Computed values

Mg₂Hg₂ZnS₅ (space group Cm), neutral vacancy on the S sublattice (V_S) (next to 1 Hg, 1 Mg and 2 Zn), pure-element reservoirs, 30-atom supercell / HSE06 / defect formation energy: 2.40 eV
Ca2MoO5 (space group I4mm) / ωB97X / theoretical band gap: 9.73 eV
BaGa₃Si (space group I4mm) / PBEsol+D3 / DOS within ~0.4 eV of EF: 0.283 states/eV per atom
TaVMo₂O₁₁ (space group R3m), two-dimensional (2D) nanosheet, 1L / HSE06+D3 / theoretical band gap: 2.64 eV
Ba4SrIn6 (space group P-6m2), neutral N interstitial, 33-atom cell / r²SCAN / DOS within ~0.4 eV of EF: 0.602 states/eV per atom
BaFeSi₃, (100) surface slab, approximately 8 Å thick, indexed in the ordered unit cell, with Cu on the outermost Fe sites / LDA / WF: 3.52 eV
Co₄Ni₅ (space group I4/mmm), (100) surface plane, 3.7 Å slab / SOGGA / DOS within ~0.2 eV of EF: 1.452 states/eV per atom / spin polarisation in the vicinity of the Fermi level: -77.61 % / max. atomic spin moment ms: 1.936 μ_B
CsCl-type CoSi (space group Pm-3m) / r²SCAN / a-axis length: 2.763 Å
KNa₂PO₃S (space group Cm), Cl substitutional on S (Cl_S), on 1 of 4 sublattice sites / WC / total spin magnetic moment of the cell: 1 μ_B / max. atomic spin moment ms: 0.499 μ_B
Ta₄GaTe₃SeS₄ (space group R3m) / r²SCAN (remark: doubtful: the cell and its end members may not have kept one structure) / E_mix (ref. Ta₄GaTe₄S₄ and Ta₄GaSe₄S₄, both F4̄3m): 6.791 meV atom⁻¹
Pb₆S₂SeTe₃ (space group C2/m), (010) surface plane, 6.6 Å slab / HISS / E_vac − E_CBM: 4.36 eV
CaHSBr (space group P6₃mc), (112̄0) surface plane, 6.5 Å slab / r²SCAN+SOC / ionization potential: 6.18 eV
B₅N₂P₂As (space group I4̄m2) / HSE06 / ΔHf: -0.15 eV/atom
Ti3RhCo8 (space group P2/m) / mBEEF (remark: doubtful) / magnetization M: 0.71 μ_B/atom
FeCoAl₂, (110) surface slab, thickness ~8 Å, Pt replacing the outermost Co atoms / PBEsol / DOS within ~0.2 eV of EF: 0.861 states/eV per atom / spin polarisation in the vicinity of the Fermi level: -35.93 % / max. atomic spin moment ms: 1.599 μ_B
Ta₂Ru₃Co₃ (space group P4mm), neutral Ru on the Co site (Ru_Co) (next to 4 Co, 4 Ru and 4 Ta), pure-element reservoirs, 32-atom supercell / AM05 (remark: doubtful: it includes the strain energy of another functional's geometry) / defect formation energy: 0.06 eV
Zr₅Pb₃ (space group P6₃/mcm), neutral H at an interstitial site (Hᵢ), supercell size: 32 atoms, chemical potential limit: Pb-rich / PET-OMAD-S (machine-learned potential) / defect formation energy: -0.69 eV
CuBSSe (space group Cc), Te substitutional on S (Te_S), on 1 of 10 sublattice sites / r²SCAN / a-axis length: 7.321 Å / b lattice parameter: 7.323 Å / c: 5.912 Å / mean distance between the dopant and its 2 nearest neighbours: 2.238 Å / relative change in volume per atom: 2.331 %
ThSi2-type YSi2 (space group I41/amd), (110) surface, 13.8 Å film / HSE06 (remark: doubtful: it includes the strain energy of another functional's geometry) / surface energy: 0.75 J m⁻²
Ta₂TiPt₂Se₁₀ (space group P1), neutral vacancy on the Se sublattice (V_Se) (site 3 of 10), pure-element reservoirs, 30-atom supercell / MACE-MPA-0 (machine-learned potential) (remark: doubtful: it includes the strain energy of another functional's geometry) / defect formation energy: 1.09 eV
Bi₂SSe₂ (space group R3m) / r²SCAN+D3(BJ) / harmonic mean of the directional hole effective masses: 0.520 m₀
SiGe (space group P2₁/m), As substitutional on Ge (As_Ge) (next to 1 Ge and 3 Si), with 12.5% arsenic / r²SCAN / a-axis length: 5.551 Å / b lattice parameter: 3.932 Å / c: 7.827 Å / mean distance between the dopant and its 4 nearest neighbours: 2.461 Å / relative change in volume per atom: 0.064 %
Cd₃ZnSeTe₃ (space group Pmm2) / LDA / theoretical largest gap near EF: 0.481 eV / theoretical highest occupied to lowest unoccupied eigenvalue gap: 0.481 eV
Ni₈N (space group Fm3̄m), (111) surface plane, 8.2 Å slab / r²SCAN / DOS within ~0.2 eV of EF: 1.151 states/eV per atom / spin polarisation in the vicinity of the Fermi level: -61.41 % / max. atomic spin moment ms: 0.983 μ_B
Sc₄FeGa, (010) surface slab, approximately 12 Å thick, indexed in the ordered unit cell, with Ti on the outermost Sc sites / r²SCAN / WF: 3.70 eV
Ta₃WO₆ (space group R3), Mo substitutional on Ta (Mo_Ta) (site 3 of 3), on 1 of 12 sublattice sites / r²SCAN (remark: doubtful: the cells may differ in a second way, such as a distortion that only some of them made, so their differences needn't come from the stated change) / DOS within ~0.4 eV of EF: 0.305 states/eV per atom
ScTaFe₄ (space group F4̄3m), neutral Ta on the Sc site (Ta_Sc), pure-element reservoirs, 24-atom supercell / PET-OMat-S (machine-learned potential) / defect formation energy: 0.14 eV
Ba₂F₂BrI (space group P4mm), neutral vacancy on the Ba sublattice (V_Ba) (site 1 of 2), 24-site supercell / HSE06 / theoretical largest gap near EF: 3.040 eV / theoretical highest occupied to lowest unoccupied eigenvalue gap: 1.524 eV / total spin magnetic moment of the cell: 2 μ_B / max. atomic spin moment ms: 1.080 μ_B
HfNb₂P (space group Cmcm) / PET-OMat-S (machine-learned potential) / incompressibility: 167 GPa
PNF₂ (space group Cmc2₁) / LDA / theoretical band gap: 5.62 eV
WV2O6 (space group P42/mnm), Sn substituting for W, 1 in 4 / HSE06 / substitution energy E_sub: 2.68 eV
Pd₄Se₂Te₃S₃ (space group P1) / LDA / DOS within ~0.4 eV of EF: 0.566 states/eV per atom